First-principles data

Formula, Space group, System, Functional, Remark, Result
AgSbGa2S5, -, "two-dimensional structure, both in-plane lattice constants changed by +1%", PBEsol+D3(BJ), -, "energy relative to the unstrained cell 1.138 meV/atom; mean in-plane stress, positive in tension 1.477 N/m"
rhombohedral HgB2GeO6, No. 148, biaxially strained by -0.75% in the (11-20) plane, PET-OMAD-S (machine-learned potential), -, "energy relative to the unstrained cell 0.836 meV/atom; mean in-plane stress, positive in tension -1.819 GPa"
orthorhombic monostrontium ruthenate, No. 62, under +0.75% shear between [100] and [010], PET-OMat-S (machine-learned potential), -, energy relative to the unstrained cell 0.139 meV/atom; shear stress 0.493 GPa
Bi4Se3Te3, R3m, +0.8% uniaxial strain along [11-20], rev-vdW-DF2, -, "energy relative to the unstrained cell 0.328 meV/atom; uniaxial stress, positive in tension 0.420 GPa"
tetragonal Co4Ga, No. 87, biaxially strained by -3.6% in the (001) plane, PBEsol, -, "energy relative to the unstrained cell 24.83 meV/atom; mean in-plane stress, positive in tension -11.30 GPa"
monoclinic Zr2Ti3Ge4, No. 14, "under biaxial strain of +2.4% in the (001) plane, other dimensions fixed", PET-OMat-S (machine-learned potential), -, "energy relative to the unstrained cell 18.10 meV/atom; mean in-plane stress, positive in tension 6.629 GPa"
Cu3Au-type PdCu3, -, uniaxially strained by -3% along [111], PET-OMat-S (machine-learned potential), -, "energy relative to the unstrained cell 7.822 meV/atom; uniaxial stress, positive in tension -6.520 GPa"
orthorhombic PbCd3SeTe3, No. 25, biaxially strained by +1% in the (001) plane, PET-OMat-S (machine-learned potential), -, "energy relative to the unstrained cell 0.550 meV/atom; mean in-plane stress, positive in tension 0.238 GPa"
SrBi2SnO6, R3, -1.6% biaxial strain in the (10-10) plane, PBEsol, -, "energy relative to the unstrained cell 1.843 meV/atom; mean in-plane stress, positive in tension -1.081 GPa"
orthorhombic PbMgSn3Se2Te3, No. 38, biaxially strained by +0.5% in the (001) plane, PBEsol, doubtful, energy relative to the unstrained cell 0.479 meV/atom
MgIn2, I4/mmm, +4.5% uniaxial strain along [110], PBEsol, doubtful, energy relative to the unstrained cell 2.439 meV/atom
hexagonal Ti4GaSn, No. 187, biaxially strained by +0.5% in the (0001) plane, PET-MAD-S 1.6 (machine-learned potential), -, "energy relative to the unstrained cell 0.778 meV/atom; mean in-plane stress, positive in tension 1.427 GPa"
graphite (C), P63/mmc, +1.5% shear strain between [11-20] and [0001], rVV10, -, energy relative to the unstrained cell 0.027 meV/atom; shear stress 0.064 GPa
rhombohedral InGa6N7, No. 160, "ε = -1.5% along [1-100], all other strain components zero", PET-OMAD-S+D3(BJ) (machine-learned potential), -, "energy relative to the unstrained cell 2.593 meV/atom; uniaxial stress, positive in tension -4.798 GPa"
orthorhombic ZrPdSi, No. 62, biaxially strained by +3% in the (001) plane, r2SCAN, -, "energy relative to the unstrained cell 27.07 meV/atom; mean in-plane stress, positive in tension 8.348 GPa"
MgRuIn, Amm2, -2.4% biaxial strain in the (001) plane, PET-MAD-S 1.6 (machine-learned potential), -, "energy relative to the unstrained cell 14.05 meV/atom; mean in-plane stress, positive in tension -5.716 GPa"
tetragonal Sb2InSn, No. 123, biaxially strained by -1% in the (001) plane, HISS, doubtful, energy relative to the unstrained cell 2.685 meV/atom
monoclinic TiAu6Sn, No. 12, biaxially strained by +0.75% in the (001) plane, MACE-MPA-0 (machine-learned potential), doubtful: it relaxed to a cell whose proportions differ from the given one's by over 8%, "energy relative to the unstrained cell 0.325 meV/atom; mean in-plane stress, positive in tension 0.348 GPa"
monoclinic C6Cl4S4, No. 14, uniaxially strained by +2.4% along [001], SevenNet-l3i5+D3(BJ) (machine-learned potential), doubtful: it relaxed to a cell whose proportions differ from the given one's by over 8%, "energy relative to the unstrained cell 0.115 meV/atom; uniaxial stress, positive in tension 0.048 GPa"
triclinic C17H15NO4, No. 1, biaxially strained by -1% in the (001) plane, PET-MAD-S 1.6+D3(BJ) (machine-learned potential), -, "energy relative to the unstrained cell 0.018 meV/atom; mean in-plane stress, positive in tension -0.091 GPa"
A15 Cr3Ir, -, biaxially strained by +1.5% in the (001) plane, PET-OMat-S (machine-learned potential), -, "energy relative to the unstrained cell 7.676 meV/atom; mean in-plane stress, positive in tension 6.322 GPa"
trigonal Pb3SSe2, No. 164, biaxially strained by -0.75% in the (0001) plane, r2SCAN, -, "energy relative to the unstrained cell 0.833 meV/atom; mean in-plane stress, positive in tension -0.593 GPa"
ordered chalcopyrite zinc tin diphosphide, -, "under biaxial strain of +3% in the (110) plane, other dimensions fixed", PBEsol+D3, -, "energy relative to the unstrained cell 22.15 meV/atom; mean in-plane stress, positive in tension 4.968 GPa"
rhombohedral ordered In0.5Ga0.25Al0.25P, No. 160, "under biaxial strain of +1.6% in the (0001) plane, other dimensions fixed", PET-OMAD-S (machine-learned potential), -, "energy relative to the unstrained cell 6.016 meV/atom; mean in-plane stress, positive in tension 2.558 GPa"